Simulation summary

When a (10-3)-oriented monoclinic Hf2 N10 Sc7 Ta1 surface [P2/m] is calculated with r²SCAN, the vacuum work function is 2.04 eV.